Calculated properties

bulk Ge (Fd-3m) containing O_Ge defects at a site fraction of 0.781% (3.4×10²⁰ cm⁻³), periodic array of neutral dopants, at the undoped r2SCAN lattice, site symmetry mm2, no spin-orbit coupling, conduction band edge taken at L by TASK on r2SCAN geometries (remark: not checked against measurements; another form is close in energy, and other methods may prefer it; a negative gap means that bands overlap; its carriers are neither clearly free nor bound) → calculated HOMO–LUMO gap of the doped supercell over the sampled k-points -0.028 eV